* ordered ZnSn0.5Si0.5O3 (R3, #146), +3.6% biaxial strain in the (11-20) plane: DFT (PBEsol) cell volume per atom 10.3 Å3/atom
* ZnAu2Al (P4/mmm): HSE06 hybrid DFT cell volume per atom 16.0 Å3/atom